Na₂ReN₃ [Cmc2₁, #36] / DFT (r2SCAN) / electron effective mass 2.60 electron masses
Ra₃Sc₄O₉ [R3̄m, #166] / DFT (r2SCAN) / electron effective mass 0.80 electron masses
CaBiBS₄ [C2/m, #12] / r2SCAN+rVV10 / electron effective mass 0.47 electron masses
PdO₂ [Pnnm, #58] / DFT (r2SCAN) / electron effective mass 1.80 electron masses